## MoTcCl7 [P21/c]
r²SCAN+U+rVV10 results
calculated electronic band gap: 1.70 eV

## AcF₃ [P6₃/mmc]
r²SCAN+rVV10 results
ρ: 7.88 g cm⁻³
energy relative to competing phases: 13 meV per atom
atomisation energy per atom: 6.24 eV per atom
experiment: AcF3 (hexagonal, P-3c1): density = 7.88 g/cm³ (298 K)